Computed values

Formula & Space group & Case & Method & Remark & Result \\
\hline
orthorhombic MoTa$_4$Zr & Amm2 & (010) plane strained biaxially by -3% & PBEsol & - & atomic volume 17 Å^3/atom \\
Fe9Ge & C2/m & +2.4% uniaxial strain along [001], other dimensions held & PBEsol & - & magnetic moment per atom 2.0 μ_B/atom \\
CoIn4Cu5 & P3m1 & - & SOGGA & - & density of states N(E) averaged over approximately E$_F$ ± 0.2 eV 0.564 states/eV per atom; maximum atom-resolved spin moment 1.344 μ_B \\
monoclinic BrFeO & P2/c & - & rVV10 & - & magnetic moment per atom 0.0 μ_B/atom \\
triclinic C$_4$H$_4$GaI$_3$N$_2$ & P$\bar{1}$ & - & rVV10 & doubtful & directional harmonic mean hole mass ⟨1/m$_h$*⟩⁻¹ 1.686 m_e \\
Zn4SnGeO8 & C2/m & - & r2SCAN & - & ΔH$_f$ -1.7 eV per atom \\
NbPt2 & Immm & - & PBEsol & - & bulk elastic modulus 273 GPa \\
rhombohedral CdMn$_3$O$_4$ & R$\bar{3}$m & - & PBEsol+DMFT & - & theoretical E$_{gap}$ 2.4 eV \\